DFT results

Task: estimate the DD-PBE0 on HSE06 geometries result for C on O's site next to a vacancy of O in α-Al2O3 (R-3c) (charge +1, spin 1/2, about C1 symmetry, nucleus: Al with 5 O at 1.84 to 2.06 Å and 1 C at 2.08 Å, 2.08 Å from the atom with the most spin) (remark: the isotropic part lacks core polarization).
Answer: isotropic ²⁷Al hyperfine coupling a 78.3 MHz and axial ²⁷Al hyperfine coupling b (A∥ = a + 2b) 8.33 MHz

Q: What does r2SCAN on HSE06 geometries give for C on N's site next to a vacancy of N in wurtzite AlN (P63mc) (charge +3, spin 1/2, about Cs symmetry, nucleus: Al with 2 N at 1.80 Å and 1 C at 1.89 Å, 1.89 Å from the atom with the most spin) (remark: the isotropic part lacks core polarization)?
A: The isotropic ²⁷Al hyperfine coupling a is -44.1 MHz and the axial ²⁷Al hyperfine coupling b (A∥ = a + 2b) is -1.18 MHz.